CaSnSeS (I-4m2) / GGA-PBEsol / volume: 24.6 Å³ per atom
ordered AgGe0.5Si0.5S2 (Pmn2_1) / PET-OMAD-S (machine-learned potential) / volume: 21.1 Å³ per atom